DFT results

Calculations on Hf1 Si4 V2 W1 (#6) with PBEsol yield a mean distance from the V site to its 7 nearest neighbours of 2.569 Å.
With PBE, we obtain for Hf1 S4 V1 (#7) a mean distance from the V site to its 7 nearest neighbours of 2.483 Å.